Computed values

Sr2Ca3Bi2Cu4O12 [#139] by r2SCAN+rVV10 (remark: has imaginary modes; without LO-TO splitting) → highest Γ-point phonon frequency 680 cm-1
Pb3O2(SO4) [P21/m] by r2SCAN+rVV10 (remark: without LO-TO splitting) → highest Γ-point phonon frequency 1139 cm-1
GdZnPO [#166] by r2SCAN (remark: without LO-TO splitting) → highest Γ-point phonon frequency 450 cm-1
Ba2Cu7(AsO4)6 [#2] by r2SCAN (remark: without LO-TO splitting) → highest Γ-point phonon frequency 882 cm-1
Zn3MnTe4 [#215] by r2SCAN+rVV10 (remark: without LO-TO splitting) → highest Γ-point phonon frequency 202 cm-1
InSbSe2 [#166] by r2SCAN+rVV10 (remark: without LO-TO splitting) → highest Γ-point phonon frequency 144 cm-1
CuCr5Se8 [F-43m] by r2SCAN (remark: without LO-TO splitting) → highest Γ-point phonon frequency 271 cm-1
Sr3W2N6 [#139] by r2SCAN (remark: has imaginary modes; without LO-TO splitting) → highest Γ-point phonon frequency 901 cm-1